DFT results

According to rSCAN, monoclinic ordered Cd0.5Hg0.25Zn0.25Te in Pm (remark: doubtful: it includes the strain energy of another functional's geometry) has an energy of mixing ΔE_mix (reference states: Cd3ZnTe4 and Hg3ZnTe4, both in space group Amm2) of 0.519 meV atom⁻¹.
At the rev-vdW-DF2 level, CdHg2ZnTe4 in Amm2 shows an energy of mixing ΔE_mix (reference states: Cd3ZnTe4 and Hg3ZnTe4, both in space group Amm2) of 1.509 meV atom⁻¹.